compound	space group	system	theory	remark	work function [eV]
V₃PtN(100) slab	C2/m, no. 12	13.2 Å thick layer	r2SCAN+SOC	-	4.9
RuIr₃(110) slab	P4/mmm, no. 123	5.7 Å thick layer	mBEEF	-	5.4
CoPtNi₂Al₂(110) slab	P4mm, no. 99	8.0 Å thick layer	PBEsol	-	4.9
ScPd₂In₇(100) slab	I4/mmm, no. 139	6.8 Å thick layer	LDA	-	4.3
α-HfSb₂(010) slab	-	11.2 Å thick layer	SG4	-	4.7
Fe₂CuAl₃	-	thin film exposing the (110) face, ~8 Å thick, outermost Cu replaced by Mn	PBEsol	-	4.6
IrCo₂Pt(100) slab	P4/nmm, no. 129	7.4 Å thick layer	HSE06	doubtful	4.7
Mg₃RhGa₂(001) slab	Immm, no. 71	7.7 Å thick layer	HISS	-	3.7
Sc₃Co₂Zn(110) slab	P4/mmm, no. 123	8.7 Å thick layer	PBEsol	-	3.8
HfPd₂Ag(110) slab	P4/mmm, no. 123	9.6 Å thick layer	r2SCAN	-	4.4
Ta₄Cr(100) slab	I4/m, no. 87	7.2 Å thick layer	PBEsol	-	4.0
Cu3SbTe4	I-42m	(100) surface, 15.1 Å film	LDA	-	5.1
Y2CrMoCSi2	Cm	(010) surface, 9.3 Å film	r2SCAN+rVV10	-	3.9
W5Ir4Ni	P4/mmm	(110) surface, 3.9 Å film	HSE06	-	4.5
BaMoFeP2	I-4m2	(100) surface, 3.9 Å film	PBEsol	-	4.1
AgF2	I4/mcm	(101) surface, 8.6 Å film	r2SCAN+SOC	-	6.9
Mn₂Ga₂Sn(101̄0) slab	P3̄m1, no. 164	3.8 Å thick layer	r2SCAN	-	4.1
AuInSn(110) slab	F4̄3m, no. 216	11.7 Å thick layer	HSEsol+SOC	-	4.4
Ta2Pt4Ni3	C2/m	(001) surface, 22.6 Å film	PBEsol	-	4.9
TaNb₆Ru₇(110) slab	C2/m, no. 12	8.5 Å thick layer	HSE06	-	4.2
CaRh₂GaGe(100) slab	P4/nmm, no. 129	6.2 Å thick layer	vdW-DF	-	3.8
ordered Sr₂.₅Ca₀.₅Zn₂(110) slab	P4/mmm, no. 123	10.9 Å thick layer	r2SCAN	-	2.7
Pd₂AsTe(100) slab	P2₁/c, no. 14	8.1 Å thick layer	r2SCAN	-	4.8
Ti₅Sb₃	-	thin film exposing the (101) face, ~7 Å thick	LDA	-	3.9
InAl₂(112̄0) slab	P3̄m1, no. 164	6.0 Å thick layer	r2SCAN	-	4.2
Zr₂Sn	-	thin film exposing the (100) face, ~8 Å thick, outermost Sn replaced by Al	WC	-	3.6
CoPt	-	(001) film, about 7 Å thick, with Rh for the outermost Pt	r2SCAN+SOC	-	4.7
Sn₂Te₂Se	R3̄m, no. 166	ultrathin sheet, 2 monolayers	optB86b-vdW	-	4.9
Pt₈Al(100) slab	I4/mmm, no. 139	8.3 Å thick layer	PBEsol	-	5.3
TiCo₅Al₄(101) slab	P4/mmm, no. 123	5.6 Å thick layer	r2SCAN	doubtful	4.1
CaPb(101) slab	P4/mmm, no. 123	11.2 Å thick layer	HSE06	-	3.4
FeRhPd(110) slab	P4/nmm, no. 129	7.6 Å thick layer	r2SCAN	-	4.7